Calculated properties

With HSE06, we obtain for a (010) slab of 6H-perovskite Ba<sub>3</sub>CaSb<sub>2</sub>O<sub>9</sub> (outermost layer Ba<sub>2</sub>O<sub>2</sub> (out of Ba<sub>2</sub>Sb<sub>2</sub>O<sub>2</sub>), subsurface 2 O, 2 Sb (out of Ba<sub>2</sub>Sb<sub>2</sub>O<sub>2</sub>) and 4 O, from the bulk band edges) an EA of 0.39 eV.